[r2SCAN meta-GGA] cubic PdGaAl (space group No. 216): wavelength (dip in reflectance) = 430 nm, reflectance (dip in reflectance) = 29 %
[r2SCAN meta-GGA] tetragonal NbNiIn (space group No. 107): wavelength (dip in reflectance) = 690 nm, reflectance (dip in reflectance) = 48 %
[r2SCAN meta-GGA] hexagonal titanium arsenide (space group No. 194): wavelength (dip in reflectance) = 470 nm, reflectance (dip in reflectance) = 43 %
[r2SCAN+rVV10] rhombohedral GaSnSe (space group No. 166): wavelength (dip in reflectance) = 460 nm, reflectance (dip in reflectance) = 30 %
[r2SCAN meta-GGA] tetragonal Fe2RhAu (space group No. 123): wavelength (dip in reflectance) = 480 nm, reflectance (dip in reflectance) = 56 %
[r2SCAN meta-GGA] hexagonal Y2Pd7Al12 (space group No. 174): wavelength (dip in reflectance) = 410 nm, reflectance (dip in reflectance) = 47 %
[r2SCAN meta-GGA] Ba2PdIn3 (space group Cm): wavelength (dip in reflectance) = 470 nm, reflectance (dip in reflectance) = 47 %
[r2SCAN+rVV10] rhombohedral Y8CAs3Se3 (space group No. 166): wavelength (dip in reflectance) = 670 nm, reflectance (dip in reflectance) = 18 %
[r2SCAN meta-GGA] La2Au7Al3 (space group P2/m): wavelength (dip in reflectance) = 410 nm, reflectance (dip in reflectance) = 39 %
[r2SCAN meta-GGA] tetragonal Sc4RuIr3 (space group No. 139): wavelength (dip in reflectance) = 430 nm, reflectance (dip in reflectance) = 35 %
[r2SCAN meta-GGA] rhombohedral Ba2Pd3Sn (space group No. 166): wavelength (dip in reflectance) = 580 nm, reflectance (dip in reflectance) = 41 %
[r2SCAN meta-GGA] tetragonal TiRhCuZn (space group No. 119): wavelength (dip in reflectance) = 400 nm, reflectance (dip in reflectance) = 50 %
[r2SCAN meta-GGA] cubic CaZrIr4 (space group No. 216): wavelength (dip in reflectance) = 740 nm, reflectance (dip in reflectance) = 62 %
[r2SCAN meta-GGA] MgTiIr4Zn2 (space group P4/mmm): wavelength (dip in reflectance) = 650 nm, reflectance (dip in reflectance) = 48 %
[r2SCAN meta-GGA] tetragonal ScGeSe (space group No. 129): wavelength (dip in reflectance) = 520 nm, reflectance (dip in reflectance) = 38 %
[r2SCAN+rVV10] tetragonal AgAu2GaTe4 (space group No. 121): wavelength (dip in reflectance) = 640 nm, reflectance (dip in reflectance) = 12 %
[r2SCAN meta-GGA] Zr2RhPt5 (space group Pbam): wavelength (dip in reflectance) = 580 nm, reflectance (dip in reflectance) = 52 %
[r2SCAN meta-GGA] tetragonal Ti4WIr3 (space group No. 123): wavelength (dip in reflectance) = 420 nm, reflectance (dip in reflectance) = 48 %
[r2SCAN meta-GGA] cubic Ti3V3N (space group No. 227): wavelength (dip in reflectance) = 700 nm, reflectance (dip in reflectance) = 56 %
[r2SCAN+rVV10] CaLaRh (space group R-3m): wavelength (dip in reflectance) = 580 nm, reflectance (dip in reflectance) = 46 %
[r2SCAN meta-GGA] tetragonal Ca2CuZn3Ge4 (space group No. 115): wavelength (dip in reflectance) = 530 nm, reflectance (dip in reflectance) = 44 %
[r2SCAN meta-GGA] tetragonal MoFePt2 (space group No. 139): wavelength (dip in reflectance) = 580 nm, reflectance (dip in reflectance) = 58 %
[r2SCAN meta-GGA] Sr2Ni2Ag (space group Immm): wavelength (dip in reflectance) = 560 nm, reflectance (dip in reflectance) = 49 %
[r2SCAN meta-GGA] trigonal LaMgAu2Al2 (space group No. 164): wavelength (dip in reflectance) = 610 nm, reflectance (dip in reflectance) = 46 %